{"formula": "reactant-side complex (gas-phase ligand exchange, NbF5 + SiH2Cl2 → NbHF4 + SiHCl2F)", "case": "spin-zero state", "xc": "ωB97M-V//ωB97X-D3(BJ)", "remark": "not checked against measurements", "ΔH_298 with respect to the isolated reactants [kJ mol⁻¹]": -25.3}
{"formula": "the reactant complex of the gas-phase ligand exchange Si(CH3)3(N(CH3)2) + BH3 → SiH(CH3)3 + BH2N(CH3)2", "case": "singlet", "xc": "PBE0-D3(BJ)//ωB97X-D3(BJ)", "remark": "not checked against measurements", "ΔH_298 with respect to the isolated reactants [kJ mol⁻¹]": -146.9}